Crystal	Space group	Method	Result
PtPoO4	#14	r²SCAN+rVV10	density 10.83 g/cm^3; decomposition energy (negative if stable) 3 meV/atom; crystal binding energy relative to isolated atoms 4.24 eV per atom
IrTeI	#11	r²SCAN+D3	density 8.88 g/cm^3; decomposition energy (negative if stable) 43 meV/atom